Calculated properties

- zinc-blende ZrC (F-43m): DFT-r2SCAN density 5.205 g/cm³, mean NN distance 2.203 Å, a-axis length 5.088 Å, min. NN distance for Zr 2.203 Å [experiment: ZrC (Fm-3m): density 6.63 g/cm³ (298 K)]
- TaCr2CN2 (Amm2): DFT-PBE density 9.785 g/cm³, mean NN distance 2.091 Å, a-axis length 2.708 Å, b lattice parameter 8.405 Å, c lattice constant 4.847 Å, mean distance between the chromium site and the 6 closest atoms 2.080 Å